Compound; Symmetry; Case; Method; Remark; Lowest zone-center optical phonon frequency (negative if imaginary) [cm-1]
CaTiV2O8; I-4m2, no. 119; with the lattice vectors of CaZrV2O8; r2SCAN; doubtful: two programs disagree under PBEsol; -134.3